Simulation summary

MoIr3 (space group Pm-3m, no. 221) by DFT (r2SCAN) → net magnetization 0.1 μB per atom
MnCo4Ni (space group P-3m1) by DFT (r2SCAN) → net magnetization 2.0 μB per atom